Relaxed structures from a DFT study of interstitial H at the Σ3 (112)[1-10] symmetric tilt grain boundary in diamond-cubic Si

They can include metastable forms and reference structures, such as a clean host or a free molecule. Learned potentials proposed many of the starting structures, and made any amorphous part.

A periodic cell (HSi224, charge -1), relaxed in r2SCAN:
225
Lattice="11.549 9.4297 0 -3.8497 9.4297 0 0 0 31.8957" pbc="T T T"
Si -2.766 10.253 0.067
Si 0.873 10.25 0.062
Si 4.934 10.254 0.068
Si 8.575 10.251 0.061
Si 2.901 11.468 0.429
Si 10.601 11.469 0.426
Si -0.945 11.704 0.478
Si 6.756 11.704 0.478
Si 0.911 6.329 1.662
Si 4.897 6.33 1.661
Si -2.169 8.621 1.697
Si 0.282 8.625 1.707
Si 5.538 8.622 1.694
Si 7.987 8.623 1.702
Si 4.762 15.757 1.661
Si 8.746 15.757 1.657
Si -0.947 3.005 2.649
Si 2.908 3.191 2.669
Si 2.906 5.59 2.717
Si 2.903 12.436 2.651
Si 6.758 12.622 2.668
Si 6.756 15.019 2.716
Si -0.947 5.385 2.758
Si 2.904 14.816 2.76
Si 1.007 2.345 3.787
Si -2.791 9.422 3.835
Si 4.917 9.424 3.83
Si 0.954 11.779 3.802
Si 4.86 11.779 3.79
Si 8.652 11.778 3.8
Si 0.899 9.423 3.857
Si 8.597 9.423 3.853
Si 2.924 8.654 4.859
Si 6.761 18.083 4.87
Si -0.948 6.241 4.968
Si 6.752 6.243 4.971
Si 2.909 6.298 4.956
Si 6.757 15.728 4.955
Si -0.957 8.61 5.051
Si 6.747 8.612 5.055
Si 0.986 3.138 5.993
Si 0.978 12.567 6.016
Si 4.839 12.574 5.998
Si 8.674 12.567 6.013
Si 0.99 5.487 6.065
Si 4.821 5.491 6.081
Si 4.842 14.925 6.07
Si 8.67 14.92 6.078
Si -0.936 2.364 7.096
Si 2.947 9.438 7.106
Si 10.621 9.435 7.127
Si -0.951 11.773 7.105
Si 2.92 11.797 7.096
Si 6.749 11.778 7.114
Si -0.955 9.416 7.246
Si 6.744 9.42 7.252
Si 1.036 8.63 8.212
Si 0.988 6.284 8.278
Si 4.822 6.277 8.309
Si -2.898 8.625 8.34
Si 8.71 8.639 8.27
Si 4.839 15.72 8.292
Si 8.67 15.707 8.304
Si 4.815 8.627 8.352
Si -0.934 3.166 9.297
Si 2.893 3.152 9.304
Si 2.921 12.592 9.3
Si 6.74 12.582 9.318
Si -0.938 5.526 9.413
Si 2.893 5.513 9.427
Si 6.766 5.528 9.421
Si 6.747 14.947 9.435
Si 0.986 11.771 10.326
Si 8.687 11.781 10.344
Si 0.973 2.315 10.368
Si 1.033 9.429 10.406
Si 4.825 11.732 10.382
Si 8.706 9.44 10.48
Si -2.898 9.414 10.584
Si 4.83 9.397 10.613
Si -0.858 8.705 11.567
Si -0.931 6.337 11.652
Si 2.873 6.325 11.663
Si 6.791 6.343 11.662
Si 2.847 8.683 11.715
Si 6.839 8.7 11.721
Si 6.723 15.757 11.678
Si 10.543 8.691 11.755
Si 0.99 12.686 12.443
Si 0.949 3.064 12.547
Si 8.675 12.657 12.48
Si 4.824 12.473 12.568
Si 0.958 5.419 12.707
Si 4.837 5.571 12.686
Si 4.825 14.831 12.713
Si 8.676 14.979 12.71
Si -0.132 9.768 13.512
Si 2.967 2.531 13.632
Si 2.825 11.914 13.686
Si 6.818 11.884 13.692
Si 10.522 11.883 13.702
Si 2.221 9.621 13.839
Si 7.434 9.595 13.897
Si 9.906 9.589 13.914
H -0.884 8.973 14.819
Si 4.801 5.465 15.04
Si 0.94 5.312 15.052
Si 4.81 14.738 15.055
Si 8.655 14.868 15.068
Si 2.917 4.06 15.448
Si -1.013 4.042 15.467
Si 2.837 13.498 15.451
Si 6.772 13.471 15.461
Si 2.715 8.646 15.996
Si 6.811 8.634 16.011
Si 10.451 8.622 16.043
Si 8.628 7.177 16.436
Si 4.767 7.427 16.372
Si -0.981 8.506 16.369
Si 0.931 7.158 16.47
Si -2.989 7.324 16.501
Si -1.05 3.119 17.624
Si 2.928 3.137 17.611
Si 6.781 12.545 17.618
Si 2.795 12.56 17.601
Si -0.292 10.284 17.741
Si 2.153 10.267 17.66
Si 7.409 10.251 17.669
Si 9.863 10.255 17.672
Si 4.785 6.453 18.601
Si 4.782 15.688 18.632
Si 0.939 3.852 18.69
Si 4.791 4.071 18.711
Si 0.945 6.243 18.656
Si 4.786 13.288 18.672
Si 8.637 13.454 18.748
Si 8.606 15.814 18.689
Si -0.963 7.093 19.774
Si 2.843 7.102 19.762
Si 6.736 7.1 19.762
Si 10.493 9.448 19.813
Si 2.787 9.458 19.8
Si 6.802 9.454 19.827
Si 6.666 16.521 19.791
Si -0.895 9.455 19.869
Si 4.785 10.225 20.845
Si 0.934 0.791 20.869
Si 0.946 3.145 20.928
Si 0.951 12.639 20.925
Si 4.793 12.583 20.917
Si 8.66 10.25 21.037
Si 0.969 10.268 21.042
Si 8.653 12.612 20.953
Si 2.867 3.959 22.029
Si -0.969 6.308 21.991
Si 2.872 6.312 21.967
Si 6.724 6.314 21.981
Si 2.882 13.389 22.042
Si 6.713 13.383 22.035
Si 6.708 15.736 21.989
Si -0.965 3.955 22.051
Si 0.962 7.102 23.083
Si 4.791 7.089 23.073
Si 8.649 7.094 23.096
Si -2.919 9.442 23.123
Si 4.781 9.45 23.111
Si 8.641 16.512 23.076
Si 0.984 9.461 23.238
Si 8.672 9.451 23.236
Si 2.876 3.168 24.249
Si -0.99 10.248 24.235
Si 6.705 10.246 24.237
Si -0.962 3.175 24.276
Si 2.907 10.261 24.343
Si 10.6 10.255 24.342
Si 2.887 12.61 24.272
Si 6.722 12.595 24.255
Si 0.974 6.303 25.282
Si 4.793 6.3 25.279
Si 4.815 15.727 25.294
Si 8.642 15.726 25.28
Si 0.969 3.938 25.395
Si 4.798 3.933 25.384
Si 4.815 13.364 25.4
Si 8.647 13.359 25.386
Si -0.968 7.116 26.301
Si 6.727 7.116 26.311
Si 2.886 7.157 26.352
Si -0.98 9.458 26.441
Si 6.716 9.458 26.444
Si 6.734 16.583 26.352
Si 2.898 9.489 26.602
Si 10.593 9.485 26.602
Si 0.996 3.13 27.634
Si 0.931 12.561 27.626
Si 4.844 12.557 27.638
Si 8.63 12.558 27.627
Si -2.817 10.196 27.719
Si 0.886 10.196 27.691
Si 4.882 10.194 27.725
Si 8.584 10.194 27.694
Si -0.96 6.233 28.428
Si 6.737 6.233 28.435
Si 2.893 6.424 28.534
Si 6.741 15.85 28.534
Si -0.961 3.914 28.648
Si 2.891 4.064 28.67
Si 2.887 13.344 28.651
Si 6.741 13.491 28.671
Si -2.805 6.997 29.654
Si 0.89 6.997 29.651
Si 4.893 6.998 29.661
Si 4.74 16.425 29.654
Si -2.185 9.285 29.861
Si 0.279 9.286 29.851
Si 5.515 9.284 29.864
Si 7.978 9.284 29.853
Si -0.952 3.998 30.996
Si 2.897 4.152 31.006
Si 2.896 13.427 30.999
Si 6.747 13.58 31.005
Si 0.926 5.4 31.407
Si 4.867 5.397 31.411
Si 4.776 14.827 31.408
Si 8.717 14.826 31.407

A periodic cell (HSi224, charge -1), relaxed in r2SCAN:
225
Lattice="11.549 9.4297 0 -3.8497 9.4297 0 0 0 31.8957" pbc="T T T"
Si -2.783 10.259 0.092
Si 0.854 10.256 0.089
Si 4.915 10.26 0.091
Si 8.553 10.257 0.089
Si 2.882 11.477 0.451
Si 10.583 11.476 0.452
Si -0.964 11.713 0.504
Si 6.736 11.713 0.503
Si 0.891 6.331 1.687
Si 4.874 6.333 1.684
Si -2.19 8.628 1.73
Si 0.264 8.629 1.737
Si 5.507 8.628 1.728
Si 7.961 8.628 1.735
Si 4.74 15.761 1.685
Si 8.726 15.762 1.684
Si -0.968 3.007 2.68
Si 2.885 3.193 2.702
Si 2.884 5.592 2.747
Si 2.88 12.438 2.679
Si 6.736 12.623 2.7
Si 6.734 15.023 2.745
Si -0.968 5.388 2.787
Si 2.881 14.819 2.785
Si 0.984 2.349 3.826
Si 0.932 11.778 3.835
Si 4.834 11.781 3.821
Si 8.631 11.775 3.832
Si -2.813 9.423 3.874
Si 0.875 9.421 3.892
Si 4.885 9.424 3.871
Si 8.575 9.42 3.889
Si 2.89 8.651 4.915
Si 10.588 8.653 4.916
Si -0.97 6.238 5.003
Si 6.727 6.239 5.001
Si 2.884 6.293 4.99
Si 6.737 15.724 4.988
Si -0.978 8.61 5.094
Si 6.718 8.61 5.089
Si 0.962 3.135 6.039
Si 4.811 12.567 6.032
Si 8.655 12.556 6.048
Si 0.966 5.488 6.106
Si 4.798 5.485 6.114
Si 0.951 12.558 6.053
Si 4.816 14.92 6.1
Si 8.647 14.909 6.11
Si -0.959 2.358 7.147
Si 2.891 11.787 7.139
Si 6.723 11.773 7.146
Si 2.899 9.425 7.181
Si 10.607 9.425 7.182
Si -0.976 11.768 7.155
Si -0.991 9.406 7.296
Si 6.713 9.413 7.29
Si 0.964 6.273 8.33
Si 4.799 6.266 8.342
Si 0.979 8.623 8.308
Si 8.68 8.629 8.303
Si 4.814 15.708 8.323
Si 8.653 15.695 8.332
Si -2.918 8.608 8.409
Si 4.786 8.616 8.397
Si 2.894 12.572 9.348
Si 2.866 3.147 9.357
Si -0.948 3.16 9.352
Si 6.718 12.575 9.35
Si -0.964 5.525 9.466
Si 2.877 5.509 9.475
Si 6.74 5.511 9.452
Si 6.726 14.941 9.463
Si 0.955 2.281 10.396
Si 0.958 11.748 10.376
Si 4.806 11.716 10.416
Si 8.661 11.762 10.371
Si 0.975 9.403 10.522
Si 8.671 9.418 10.513
Si -2.898 9.384 10.676
Si 4.79 9.383 10.661
Si -0.893 6.299 11.723
Si 2.812 6.282 11.728
Si 6.759 6.316 11.697
Si 6.7 15.759 11.704
Si 2.82 8.649 11.784
Si -0.893 8.668 11.772
Si 6.799 8.679 11.752
Si 10.511 8.693 11.789
Si 0.981 12.646 12.501
Si 8.634 12.657 12.497
Si 4.804 12.453 12.601
Si 0.958 2.563 12.689
Si 0.954 5.194 12.677
Si 4.8 5.534 12.714
Si 4.807 14.813 12.734
Si 8.665 14.976 12.709
H 0.958 0.962 12.815
Si 2.817 11.863 13.72
Si 6.797 11.876 13.717
Si -0.811 11.868 13.766
Si 10.424 11.878 13.765
Si -0.231 9.578 13.927
Si 2.213 9.569 13.929
Si 7.394 9.581 13.921
Si 9.838 9.589 13.937
Si 0.958 5.276 15.008
Si 4.807 5.446 15.067
Si 4.801 14.721 15.073
Si 8.653 14.884 15.061
Si -1.023 4.061 15.481
Si 2.933 4.052 15.483
Si 2.834 13.469 15.471
Si 6.776 13.479 15.472
Si -0.85 8.611 16.024
Si 2.775 8.603 16.036
Si 6.824 8.624 16.038
Si 10.46 8.624 16.031
Si 0.956 7.135 16.418
Si 8.645 7.169 16.446
Si -2.898 7.416 16.383
Si 4.807 7.398 16.402
Si -1.041 3.124 17.625
Si 2.95 3.115 17.628
Si 2.811 12.542 17.622
Si 6.797 12.553 17.626
Si -0.274 10.243 17.674
Si 2.18 10.243 17.667
Si 7.422 10.255 17.679
Si 9.876 10.257 17.669
Si 0.954 6.251 18.628
Si 4.807 6.436 18.624
Si 4.798 15.685 18.641
Si 8.656 15.879 18.611
Si 0.954 3.854 18.685
Si 4.807 4.055 18.728
Si 4.8 13.286 18.684
Si 8.655 13.497 18.725
Si -0.94 7.099 19.767
Si 2.85 7.096 19.759
Si 6.755 7.101 19.777
Si -0.884 9.455 19.833
Si 2.801 9.452 19.812
Si 6.812 9.458 19.835
Si 10.499 9.458 19.811
Si 6.702 16.531 19.758
Si 0.948 0.797 20.854
Si 0.952 3.155 20.927
Si 4.795 10.228 20.855
Si 0.961 12.639 20.943
Si 4.801 12.586 20.927
Si 8.657 12.645 20.94
Si 0.97 10.269 21.032
Si 8.669 10.274 21.031
Si 2.871 3.961 22.039
Si -0.965 6.322 21.986
Si 2.875 6.314 21.971
Si 6.734 6.322 21.993
Si 6.719 13.394 22.04
Si 6.725 15.747 21.969
Si -0.96 3.966 22.052
Si 2.89 13.396 22.055
Si 0.965 7.11 23.086
Si 4.794 7.093 23.08
Si 8.665 7.112 23.088
Si -2.915 9.455 23.12
Si 4.784 9.455 23.122
Si 8.646 16.523 23.078
Si 0.975 9.47 23.233
Si 8.674 9.473 23.233
Si -0.993 10.256 24.246
Si 6.706 10.257 24.246
Si -0.964 3.19 24.282
Si 2.873 3.177 24.262
Si 2.902 10.268 24.346
Si 10.602 10.269 24.345
Si 2.886 12.619 24.284
Si 6.723 12.608 24.262
Si 0.97 6.313 25.291
Si 4.789 6.309 25.288
Si 4.82 15.744 25.292
Si 8.639 15.738 25.287
Si 0.965 3.947 25.407
Si 4.795 3.94 25.397
Si 4.815 13.378 25.408
Si 8.644 13.37 25.397
Si -0.973 7.125 26.315
Si 6.727 7.126 26.315
Si 2.881 7.165 26.365
Si 6.732 16.595 26.365
Si -0.986 9.468 26.455
Si 6.713 9.469 26.454
Si 2.89 9.498 26.61
Si 10.589 9.498 26.61
Si 0.988 3.141 27.648
Si 0.924 12.57 27.641
Si 4.837 12.571 27.649
Si 8.623 12.57 27.641
Si -2.824 10.206 27.734
Si 0.879 10.205 27.708
Si 4.876 10.207 27.734
Si 8.578 10.205 27.708
Si -0.969 6.243 28.444
Si 6.73 6.244 28.444
Si 6.732 15.863 28.55
Si 2.882 6.433 28.55
Si -0.97 3.924 28.666
Si 2.882 4.073 28.689
Si 2.879 13.354 28.666
Si 6.732 13.503 28.688
Si -2.815 7.007 29.673
Si 0.879 7.006 29.671
Si 4.884 7.007 29.673
Si 8.578 7.006 29.67
Si -2.198 9.296 29.882
Si 0.267 9.297 29.872
Si 5.501 9.296 29.881
Si 7.966 9.297 29.872
Si -0.967 4.005 31.017
Si 2.883 4.159 31.026
Si 2.882 13.435 31.016
Si 6.733 13.589 31.025
Si 0.912 5.408 31.429
Si 4.853 5.408 31.428
Si 4.761 14.837 31.428
Si 8.703 14.837 31.429

A periodic cell (HSi224, charge -1), relaxed in r2SCAN:
225
Lattice="11.549 9.4297 0 -3.8497 9.4297 0 0 0 31.8957" pbc="T T T"
Si 0.985 0.813 0.053
Si 0.772 10.24 0.051
Si 4.834 10.242 0.051
Si 8.471 10.24 0.05
Si 2.802 11.46 0.408
Si 10.5 11.46 0.41
Si -1.046 11.697 0.464
Si 6.652 11.697 0.462
Si 0.807 6.314 1.648
Si 4.792 6.315 1.644
Si 4.656 15.744 1.648
Si 8.642 15.745 1.644
Si -2.274 8.611 1.691
Si 0.18 8.612 1.699
Si 5.424 8.611 1.69
Si 7.879 8.612 1.697
Si -1.053 2.989 2.636
Si 2.798 12.419 2.634
Si 2.802 3.175 2.661
Si -1.053 5.369 2.745
Si 2.801 5.575 2.707
Si 6.649 12.606 2.658
Si 2.797 14.8 2.747
Si 6.65 15.005 2.706
Si 0.9 2.333 3.783
Si -2.897 9.407 3.834
Si 4.8 9.406 3.833
Si 0.852 11.761 3.79
Si 4.749 11.762 3.782
Si 8.545 11.76 3.788
Si 0.79 9.405 3.856
Si 8.49 9.404 3.853
Si 2.805 8.633 4.878
Si 10.506 8.635 4.877
Si 6.65 15.707 4.949
Si -1.055 6.219 4.96
Si 6.641 6.221 4.963
Si 2.8 6.275 4.951
Si -1.066 8.59 5.056
Si 6.634 8.592 5.051
Si 0.884 3.116 5.994
Si 0.87 12.54 6.004
Si 4.726 12.548 5.994
Si 8.566 12.542 6.001
Si 0.88 5.469 6.063
Si 4.711 5.466 6.078
Si 4.73 14.901 6.061
Si 8.563 14.896 6.071
Si 2.799 2.329 7.11
Si 2.815 9.41 7.144
Si 10.517 9.412 7.143
Si 2.805 11.771 7.102
Si 6.639 11.754 7.106
Si 10.503 11.774 7.09
Si -1.071 9.4 7.253
Si 6.626 9.394 7.253
Si 4.702 6.245 8.309
Si 0.881 6.263 8.283
Si 0.892 8.61 8.27
Si 8.594 8.61 8.266
Si 4.723 15.689 8.283
Si 8.568 15.679 8.299
Si -2.998 8.597 8.364
Si 4.699 8.596 8.363
Si -1.066 3.13 9.294
Si 2.767 3.123 9.323
Si 2.801 12.555 9.314
Si 6.629 12.558 9.309
Si -1.043 5.5 9.418
Si 2.776 5.48 9.438
Si 6.649 5.495 9.417
Si 6.637 14.921 9.421
Si 0.833 2.243 10.317
Si 0.862 11.744 10.344
Si 8.563 11.746 10.34
Si 4.72 11.711 10.377
Si 0.897 9.406 10.479
Si 8.591 9.402 10.474
Si -3.007 9.366 10.629
Si 4.721 9.384 10.621
H 2.512 3.783 11.598
Si -1.047 6.327 11.661
Si 2.759 6.317 11.671
Si 6.673 6.297 11.663
Si -0.983 8.682 11.722
Si 2.747 8.674 11.745
Si 6.723 8.662 11.722
Si 6.608 15.721 11.665
Si 10.419 8.655 11.761
Si 1.172 3.166 12.389
Si 0.891 12.62 12.478
Si 8.636 12.611 12.478
Si 4.749 12.428 12.569
Si 0.849 5.466 12.723
Si 4.716 5.512 12.682
Si 4.718 14.787 12.696
Si 8.565 14.934 12.673
Si -0.986 2.44 13.593
Si 2.937 2.402 13.73
Si 2.755 11.861 13.684
Si 6.761 11.866 13.671
Si -0.337 9.549 13.9
Si 2.127 9.578 13.892
Si 7.347 9.575 13.879
Si 9.813 9.623 13.887
Si 0.873 5.281 15.046
Si 4.733 5.437 15.032
Si 4.733 14.71 15.034
Si 8.594 14.855 15.022
Si -1.086 3.999 15.388
Si 2.853 4.041 15.443
Si 2.764 13.463 15.433
Si 6.708 13.463 15.428
Si -0.935 8.597 16.005
Si 2.699 8.605 16
Si 6.758 8.616 15.99
Si 10.399 8.62 15.979
Si -2.972 7.39 16.347
Si 0.882 7.148 16.424
Si 8.582 7.165 16.397
Si 4.733 7.394 16.361
Si -1.111 3.113 17.561
Si 2.872 3.116 17.596
Si -0.352 10.244 17.639
Si 2.104 10.245 17.63
Si 7.353 10.244 17.637
Si 9.81 10.246 17.625
Si 2.737 12.542 17.585
Si 6.724 12.542 17.584
Si 0.873 3.849 18.645
Si 0.879 6.247 18.616
Si 4.733 6.436 18.585
Si 4.729 13.281 18.643
Si 4.728 15.682 18.595
Si 8.582 15.865 18.575
Si 4.733 4.056 18.691
Si 8.587 13.484 18.675
Si -1.021 7.095 19.738
Si 2.78 7.094 19.73
Si 6.683 7.095 19.735
Si 6.629 16.524 19.719
Si -0.961 9.452 19.797
Si 2.726 9.45 19.775
Si 6.739 9.452 19.794
Si 10.426 9.45 19.77
Si 0.871 0.792 20.817
Si 4.722 10.223 20.815
Si 0.874 3.149 20.887
Si 0.885 12.636 20.904
Si 4.727 12.581 20.886
Si 8.585 12.637 20.894
Si 0.895 10.266 20.995
Si 8.596 10.267 20.99
Si 2.801 6.309 21.938
Si 6.65 15.739 21.93
Si -1.037 3.96 22.014
Si 2.794 3.956 22
Si -1.043 6.316 21.954
Si 6.66 6.316 21.952
Si 2.816 13.39 22.015
Si 6.647 13.387 21.997
Si 4.721 7.088 23.043
Si 8.59 7.105 23.048
Si 8.567 16.517 23.043
Si 0.888 7.104 23.05
Si -2.992 9.449 23.083
Si 4.708 9.45 23.081
Si 0.899 9.465 23.196
Si 8.598 9.466 23.192
Si -1.042 3.182 24.243
Si 2.796 3.17 24.222
Si -1.07 10.249 24.208
Si 6.63 10.25 24.206
Si 2.81 12.612 24.244
Si 6.647 12.6 24.219
Si 2.826 10.262 24.307
Si 10.525 10.262 24.306
Si 0.892 6.305 25.253
Si 4.713 6.301 25.25
Si 4.743 15.736 25.252
Si 8.56 15.73 25.25
Si 0.887 3.94 25.367
Si 4.717 3.932 25.357
Si 4.738 13.37 25.367
Si 8.567 13.362 25.358
Si -1.051 7.116 26.277
Si 6.65 7.116 26.277
Si 2.804 7.156 26.326
Si 6.653 16.586 26.327
Si -1.065 9.459 26.416
Si 6.635 9.46 26.415
Si 2.812 9.489 26.571
Si 10.511 9.489 26.571
Si 0.909 3.131 27.608
Si 0.844 12.559 27.601
Si 4.759 12.56 27.607
Si 8.544 12.56 27.601
Si -2.902 10.196 27.695
Si 0.801 10.194 27.67
Si 4.798 10.196 27.694
Si 8.5 10.194 27.67
Si -1.049 6.231 28.405
Si 6.651 6.232 28.405
Si 2.802 6.421 28.511
Si 6.652 15.851 28.511
Si -1.049 3.912 28.626
Si 2.803 4.061 28.648
Si 2.801 13.342 28.625
Si 6.652 13.491 28.648
Si 0.799 6.992 29.632
Si 4.805 6.993 29.634
Si 8.499 6.992 29.633
Si 8.654 16.423 29.634
Si -2.278 9.282 29.842
Si 0.187 9.283 29.833
Si 5.421 9.281 29.84
Si 7.886 9.283 29.832
Si -1.048 3.99 30.977
Si 2.802 4.143 30.985
Si 2.801 13.42 30.975
Si 6.651 13.573 30.985
Si 0.831 5.392 31.389
Si 4.772 5.392 31.388
Si 4.68 14.822 31.389
Si 8.622 14.821 31.388

A periodic cell (HSi224, charge -1), relaxed in r2SCAN:
225
Lattice="11.549 9.4297 0 -3.8497 9.4297 0 0 0 31.8957" pbc="T T T"
Si -2.781 10.245 0.113
Si 0.858 10.243 0.112
Si 4.921 10.245 0.115
Si 8.558 10.242 0.112
Si 2.888 11.462 0.474
Si 10.586 11.463 0.473
Si -0.961 11.698 0.526
Si 6.74 11.698 0.527
Si 0.892 6.317 1.709
Si 4.878 6.318 1.707
Si -2.192 8.612 1.748
Si 4.743 15.746 1.71
Si 8.727 15.747 1.704
Si 0.26 8.613 1.754
Si 5.512 8.613 1.751
Si 7.967 8.614 1.757
Si -0.969 2.992 2.701
Si 2.885 3.178 2.723
Si 2.883 12.421 2.702
Si 6.737 12.607 2.724
Si -0.968 5.373 2.807
Si 2.886 5.577 2.766
Si 2.884 14.802 2.808
Si 6.737 15.007 2.768
Si 0.984 2.332 3.844
Si 4.836 11.764 3.847
Si -2.818 9.406 3.891
Si 0.87 9.406 3.908
Si 4.888 9.407 3.895
Si 8.579 9.405 3.911
Si 0.932 11.762 3.854
Si 8.633 11.762 3.859
Si 2.885 8.635 4.924
Si 6.74 18.067 4.943
Si -0.973 6.222 5.023
Si 6.731 6.223 5.023
Si 2.885 6.277 5.008
Si 6.736 15.709 5.009
Si -0.985 8.593 5.109
Si 6.726 8.594 5.111
Si 0.957 3.115 6.057
Si 0.965 5.468 6.12
Si 4.798 5.469 6.132
Si 0.953 12.544 6.07
Si 8.652 12.542 6.077
Si 4.814 12.551 6.059
Si 4.819 14.905 6.124
Si 8.646 14.898 6.137
Si 2.893 9.409 7.184
Si 10.58 9.403 7.215
Si -0.978 11.752 7.165
Si 2.89 11.77 7.16
Si 6.723 11.75 7.174
Si 10.588 11.765 7.169
Si -0.995 9.391 7.312
Si 6.726 9.389 7.311
Si 0.961 6.255 8.341
Si 0.974 8.605 8.318
Si 4.817 15.703 8.341
Si 4.801 6.255 8.357
Si -2.925 8.6 8.426
Si 4.779 8.606 8.386
Si 8.672 8.624 8.383
Si 8.648 15.679 8.367
Si -0.973 3.119 9.381
Si 2.865 3.12 9.37
Si 6.728 12.549 9.381
Si 2.895 12.565 9.367
Si -0.961 5.489 9.475
Si 2.873 5.487 9.482
Si 2.896 14.931 9.465
Si 6.72 14.915 9.487
Si 0.949 2.267 10.437
Si 0.958 11.73 10.388
Si 4.804 11.697 10.429
Si 8.653 11.684 10.401
Si 0.958 9.388 10.529
Si 8.515 9.346 10.618
Si 4.769 9.369 10.632
Si -2.935 9.364 10.694
Si -0.935 6.301 11.717
Si 2.864 6.304 11.72
Si 6.76 6.264 11.712
Si 6.696 15.735 11.726
Si -0.913 8.664 11.777
Si 2.809 8.667 11.788
Si 10.457 8.672 11.783
Si 6.489 8.577 12.089
Si 0.951 12.605 12.52
Si 8.664 12.62 12.513
Si 0.968 3.016 12.618
Si 4.825 12.409 12.628
Si 4.812 5.488 12.731
Si 8.657 14.941 12.734
Si 0.968 5.374 12.752
Si 4.809 14.772 12.751
H 5.291 8.258 13.092
Si 2.956 2.42 13.746
Si 2.81 11.851 13.738
Si 10.523 11.874 13.739
Si 6.833 11.857 13.764
Si -0.279 9.565 13.941
Si 2.188 9.565 13.936
Si 7.515 9.601 14.008
Si 9.937 9.589 13.962
Si 0.969 5.282 15.092
Si 4.817 5.427 15.078
Si 4.81 14.716 15.092
Si 8.664 14.869 15.087
Si -1.004 4.04 15.495
Si 2.938 4.029 15.497
Si 2.844 13.458 15.492
Si 6.782 13.473 15.499
Si 2.791 8.611 16.043
Si -0.849 8.608 16.057
Si 6.865 8.633 16.082
Si 10.498 8.614 16.066
Si -2.875 7.393 16.425
Si 4.831 7.401 16.392
Si 0.973 7.158 16.466
Si 8.67 7.163 16.47
Si -1.023 3.112 17.647
Si 2.827 12.54 17.645
Si 2.962 3.109 17.652
Si -0.256 10.241 17.701
Si 2.199 10.242 17.686
Si 7.44 10.246 17.729
Si 9.895 10.246 17.701
Si 6.813 12.545 17.654
Si 4.826 6.442 18.627
Si 8.676 15.864 18.649
Si 0.968 3.85 18.709
Si 4.823 4.059 18.744
Si 0.971 6.25 18.663
Si 4.818 13.281 18.71
Si 4.821 15.681 18.665
Si 8.672 13.486 18.752
Si -0.924 7.094 19.8
Si 2.875 7.093 19.78
Si 6.772 7.097 19.795
Si 2.819 9.449 19.833
Si 10.518 9.45 19.843
Si 6.721 16.524 19.788
Si -0.868 9.451 19.858
Si 6.831 9.454 19.878
Si 0.965 0.793 20.881
Si 4.811 10.224 20.885
Si 0.967 3.151 20.952
Si 0.975 12.638 20.961
Si 4.816 12.581 20.952
Si 8.675 12.635 20.967
Si 0.988 10.267 21.053
Si 8.689 10.265 21.068
Si -0.948 6.316 22.017
Si 2.893 6.31 21.992
Si 6.749 6.316 22.012
Si 6.741 15.739 21.998
Si -0.944 3.96 22.079
Si 2.887 3.958 22.062
Si 2.904 13.391 22.077
Si 6.736 13.387 22.065
Si -2.888 7.088 23.105
Si 0.983 7.105 23.11
Si 4.81 7.088 23.104
Si 8.679 7.104 23.113
Si -2.899 9.449 23.147
Si 4.797 9.449 23.149
Si 0.991 9.466 23.255
Si 8.691 9.464 23.266
Si -0.95 3.182 24.308
Si 2.887 3.171 24.284
Si -0.977 10.25 24.27
Si 6.72 10.249 24.272
Si 2.899 12.612 24.306
Si 6.736 12.6 24.286
Si 2.915 10.262 24.371
Si 10.618 10.262 24.374
Si 0.984 6.307 25.315
Si 4.802 6.301 25.312
Si 4.832 15.735 25.316
Si 8.652 15.731 25.313
Si 0.979 3.941 25.43
Si 4.807 3.933 25.421
Si 4.827 13.37 25.431
Si 8.657 13.363 25.421
Si -0.959 7.117 26.339
Si 6.739 7.116 26.34
Si 2.894 7.157 26.389
Si 6.743 16.586 26.389
Si -0.974 9.46 26.478
Si 6.724 9.46 26.48
Si 2.901 9.49 26.635
Si 10.602 9.489 26.637
Si 0.999 3.132 27.671
Si 0.89 10.195 27.733
Si 8.589 10.195 27.733
Si 0.933 12.56 27.665
Si 4.847 12.561 27.672
Si 8.633 12.56 27.665
Si -2.811 10.197 27.757
Si 4.886 10.196 27.758
Si -0.959 6.232 28.467
Si 6.739 6.232 28.468
Si 2.891 6.422 28.574
Si 6.741 15.851 28.573
Si -0.96 3.913 28.689
Si 2.892 4.062 28.712
Si 2.889 13.342 28.69
Si 6.741 13.491 28.712
Si -2.806 6.994 29.695
Si 0.888 6.994 29.695
Si 4.893 6.994 29.697
Si 4.738 16.424 29.695
Si -2.19 9.284 29.904
Si 0.274 9.285 29.895
Si 5.509 9.284 29.905
Si 7.974 9.284 29.895
Si -0.961 3.992 31.039
Si 2.889 4.145 31.049
Si 2.888 13.421 31.04
Si 6.739 13.574 31.049
Si 8.709 14.823 31.449
Si 0.917 5.394 31.451
Si 4.86 5.394 31.451
Si 4.768 14.823 31.452
